Computed values

## Ni₃Sn₂Bi₂ (C2/m)
DFT-PBEsol results
minimum first-shell coordination distance d_min of Sn: 2.631 Å
largest Sn–ligand distance in the first coordination shell: 2.788 Å

## ZrTi₂SnTe₈ (C2/m)
PBE+D3(BJ) results
minimum first-shell coordination distance d_min of Sn: 2.935 Å
largest Sn–ligand distance in the first coordination shell: 2.967 Å

## Ge₅SnN₈ (Pm)
DFT-PBE results
minimum first-shell coordination distance d_min of Sn: 1.980 Å
largest Sn–ligand distance in the first coordination shell: 2.044 Å

## Sn₂Ge₃Si₃ (Cm)
DFT-PBEsol results
minimum first-shell coordination distance d_min of Sn: 2.569 Å
largest Sn–ligand distance in the first coordination shell: 2.792 Å

## Ag₂PdSn (Pm)
DFT-r2SCAN results
minimum first-shell coordination distance d_min of Sn: 2.800 Å
largest Sn–ligand distance in the first coordination shell: 3.119 Å

## Si4Ge3Sn (Pm)
DFT-PBE results
minimum first-shell coordination distance d_min of Sn: 2.582 Å
largest Sn–ligand distance in the first coordination shell: 2.643 Å

## CdSn2O3 (C2/m)
DFT-r2SCAN results
minimum first-shell coordination distance d_min of Sn: 2.124 Å
largest Sn–ligand distance in the first coordination shell: 2.221 Å

## SnSi₃O₈ (C2/m)
DFT-r2SCAN results
minimum first-shell coordination distance d_min of Sn: 2.000 Å
largest Sn–ligand distance in the first coordination shell: 2.036 Å